r²SCAN run on GaAlBAs3 [P3m1, #156] finished: orientationally averaged effective hole mass (harmonic average) = 0.172 mₑ, polycrystalline shear modulus in the Voigt-Reuss-Hill approximation = 55.38 GPa, VRH-averaged elastic modulus E = 136.4 GPa, elastic stiffness c11 = 154.6 GPa, elastic stiffness c12 = 44.72 GPa
PBE run on cadmium manganese telluride (CdMn2Te3) [P3m1, #156], -1% [0001] uniaxial strain finished: net magnetic moment μ = 0.00 μ_B/atom